Calculated properties

Formula, Symmetry, Method, Result
Nb₃Ta₄Te₁₄, "Ama2, #40", r2SCAN+rVV10, density 7.64 g/cm³; energy above competing phases 34 meV/atom; cohesive energy 4.67 eV/atom
ordered Mg₀.₅Zn₀.₅Co₂B₂, "P2/c, #13", r2SCAN meta-GGA, density 6.41 g/cm³; energy above competing phases 81 meV/atom; cohesive energy 4.86 eV/atom; states at Fermi level 0.31 per eV per atom
SbAsSeS₂, "P2₁/c, #14", r2SCAN+D4, density 4.31 g/cm³
Zn₂Cu₂Ge₃I₁₂, "C2/m, #12", r2SCAN+rVV10, density 5.15 g/cm³; energy above competing phases 17 meV/atom; cohesive energy 2.55 eV/atom
V₂PrK₂RbO₈, "P3̄m1, #164", r2SCAN meta-GGA, density 3.59 g/cm³; energy above competing phases 22 meV/atom
AlAuLi, "F4̄3m, #216", r2SCAN meta-GGA, density 7.05 g/cm³; energy above competing phases 167 meV/atom; cohesive energy 3.24 eV/atom; states at Fermi level 0.42 per eV per atom
TcTi₇O₁₆, "P2₁/m, #11", r2SCAN meta-GGA, density 4.14 g/cm³; energy above competing phases 24 meV/atom; cohesive energy 6.62 eV/atom
Ti₂Ge₂N, "P6₃/mmc, #194", r2SCAN meta-GGA, density 6.08 g/cm³; energy above competing phases 115 meV/atom; cohesive energy 5.32 eV/atom; states at Fermi level 0.56 per eV per atom
ordered Ba₀.₂₅Sr₀.₇₅BeF₄, "P4̄, #81", r2SCAN meta-GGA, density 4.04 g/cm³; energy above competing phases 27 meV/atom; cohesive energy 5.43 eV/atom
BaThSc2IrGeN, P4/nmm, r2SCAN meta-GGA, density 7.84 g/cm³; energy above competing phases 64 meV/atom; cohesive energy 5.74 eV/atom; states at Fermi level 0.34 per eV per atom
Sn₂Zr₆C₅, "P3̄m1, #164", r2SCAN meta-GGA, density 6.90 g/cm³; cohesive energy 6.94 eV/atom; states at Fermi level 0.186 per eV per atom
ZnPb₂Si₂O₇, "P4₂/mnm, #136", r2SCAN meta-GGA, density 6.29 g/cm³; energy above competing phases 14 meV/atom; cohesive energy 5.27 eV/atom